DFT results

Rb2Te [P63/mmc, no. 194], (0001)-oriented surface; DFT-r2SCAN; IP 3.15 eV; vs experiment: Rb2Te (phase not stated): ionisation energy = 3.7 eV (photoemission threshold)